* Ga3P2As (110) (space group Cmc21), 11.4 Å thick film: r²SCAN+D3(BJ) ionization potential 5.46 eV
* Ta3N5, film with its surfaces parallel to the (001) planes, roughly 10 angstroms thick: r²SCAN ionization potential 4.84 eV